{"compound": "Mn₂O(AsO₄)", "space_group": "Pnnm", "system": "double counting: following, kelvin: 600", "method": "r2SCAN+DMFT at 600 K", "percentage of magnetic-ion-derived states at the poorer edge of the DMFT gap Eg, reported as 0 if Eg is zero or set by a wide band [%]": 41}